Calculated properties

| crystal | space group | theory | electronic density of states at the Fermi level N(EF) [per eV per atom] |
|---|---|---|---|
| Nb6ZnSn intermetallic | Cmmm | r2SCAN | 0.63 |
| Pd4Al3 intermetallic | R-3 | r2SCAN | 0.35 |